DFT results

Ru(0001) surface with a 1/4 ML p(2×2) oxygen adlayer in hcp hollow sites, surface Ru atom (bonded to 9 Ru, and to C of the adsorbate; 1.1 Å below the adsorbate-free surface's top heavy atom) beside reacted GaEt3 (split into C4H10Ga (on Ru) and C2H5 (on Ru)), surface coverage 0.99 nm⁻² by r2SCAN+rVV10 (remark: other products may be lower) → length of the shortest ruthenium–ruthenium bond 2.59 angstrom, max. Ru-Ru bond distance 2.71 angstrom, surface–adsorbate Ru–C bond length 2.16 angstrom